First-principles data

We ran r²SCAN+rVV10 on the band of the symmetric N-H stretch of weakly hydrogen-bonded NH2 bonded to Si (2 modes per cell) at the reacting site before the step N-H* + SiH3(NiPr2) → N-SiH3* + HNiPr2 on β-Si3N4(0001) with 6.0 NH2 and 6.0 NH per nm² (1.5 nm² cell) (remark: such values missed their lab check in r2SCAN+rVV10) and found that its intensity-weighted mean harmonic frequency is 3499 cm^-1 and its harmonic vibrational frequency upon H-to-D isotopic substitution is 2529 cm^-1.
We ran r²SCAN + Landauer transport on the Σ51 (551)[1-10] symmetric tilt grain boundary in rock-salt TaC (remark: this method missed its lab check on pure metals' clean boundaries; may not be converged) and found that its AR is 0.891 fΩ m², its 1 − T̄ (T̄ = mean electron transmission probability) is 49.3 % and its area-normalized Landauer conductance is 0.5536 ×10¹⁵ S/m².
When P63mc ZnO containing 1.2×10²¹ cm⁻³ of Al_Zn substitutional defects (2.78% of Zn sites) (periodic dopants in charge state q = 0, undoped lattice parameters from r2SCAN) is calculated with DFT-r2SCAN (remark: not checked against measurements), the Δ(EF − E_CBM) on switching on spin-orbit coupling for the pristine host in the rigid-band approximation (RBA) at the same n-type carrier density is 0.001 eV.
When the reaction HCl* → Cl* + H* on Sc/Si-terminated ScSi(010) (axes c < a < b) is calculated with optB88-vdW//rev-vdW-DF2 (remark: the same calculation in rev-vdW-DF2 missed its lab check; probably too high; no saddle, as the path falls straight to the products; a reactant or product has no intact minimum), the E_max of the proposed path vs. gas-phase reactant is -0.57 eV.
When an O atom (bonded to 1 Ga and 2 Zn at 1.82 to 1.96 Å) in amorphous In-Ga-Zn oxide (In:Ga:Zn = 2:1:2) (defect-free, quenched sample 2) is calculated with LAK on r²SCAN geometries (remark: such values missed their lab check; a learned potential made the glass), the oxygen-17 quadrupolar coupling C_Q is -3.51 MHz.
When the reaction Ge2H6(g) → GeH3* + GeH3* (dissociative adsorption; GeH3 goes to the Si atom and GeH3 to the Ge atom) at the two atoms of one dimer (bare Si and bare Ge) on H-passivated Si0.5Ge0.5(001)-2×1, except at the reaction site, pseudomorphic to Si with −2.0% in-plane strain (periodic surface cell, 2.36 nm²) is calculated with transition-state theory on HSE06-D3(BJ)//r²SCAN+rVV10 with a ωB97M-V cluster correction (remark: r2SCAN+rVV10 missed its lab check on barriers; a lower path may exist; one random arrangement of the alloy), the base-10 logarithm of the per-site rate (s⁻¹, per free site) of barrier crossing from the gas at 1 Torr and 400 °C is -1.0, the base-10 logarithm of the per-site rate (s⁻¹, per free site) of barrier crossing from the gas at 1 Torr and 600 °C is -0.3, the base-10 logarithm of the per-site rate (s⁻¹, per free site) of barrier crossing from the gas at 1 Torr and 800 °C is 0.2, the base-10 logarithm of the per-site rate (s⁻¹, per free site) of barrier crossing from the gas at 1 Torr and 1000 °C is 0.5, the log10(k/s⁻¹) from the adsorbed state at 400 °C is 5.0 and the log10(k/s⁻¹) from the adsorbed state at 600 °C is 6.8.
We ran DFT-HSE06 on vacant O site near the boundary between non-crystalline HfO2 and non-crystalline In3GaZn2O8 (0.5 Å into the a-In3GaZn2O8 from interface 2) (remark: one site in one model; one charge is only metastable; the glass itself may hold the carrier; the defect moves or rebonds away from this site; a lower structure may be missing; this method missed its lab check) and found that its E(+2/0) − EV, with EV of amorphous In3GaZn2O8 is 3.09 eV.
When a surface C atom (bonded to 3 H; 1.0 Å below the adsorbate-free surface's top heavy atom) beside reacted atomic F (bonded to the surface, from which CH3 came loose) on amorphous SiO2 surface at a coverage of 4.1 Si-CH3 groups per nm² (adsorbed at a surface density of 0.69 × 10¹⁴ per cm²) is calculated with r²SCAN on r²SCAN+rVV10 geometries (remark: one small patch, and a learned potential made the glass; other products may be lower), the net Bader charge of the carbon atom in the ground state is -0.20 e and the spin magnetic moment localised on the carbon site in the ground state (GS) is 0.48 μ_B.